HfAuAl in P63mc, spin polarisation off
functional: r2SCAN meta-GGA
density ρ: 11.34 g/cc
cohesive energy (E_coh): 5.03 eV per atom